{"compound": "ordered Ge1.5Si1.5N4", "space_group": "R3, rhombohedral", "system": "-3.6% biaxial strain in the (0001) plane", "method": "HSE06@PBE", "calculated band-gap energy [eV]": 4.70}